SeTeZn<sub>2</sub> (R3m) by PET-MAD-S 1.6+D3(BJ) (machine-learned potential) -> shear modulus (VRH average) 26.46 GPa, polycrystalline Young's modulus (Hill) 68.48 GPa, stiffness matrix element C11 95.31 GPa, stiffness matrix element C12 36.47 GPa, stiffness matrix element C13 32.73 GPa, stiffness matrix element C33 104.5 GPa
O<sub>8</sub>Ti<sub>3</sub>Zr (Amm2) by DFT-PBE -> shear modulus (VRH average) 34.61 GPa, polycrystalline Young's modulus (Hill) 83.33 GPa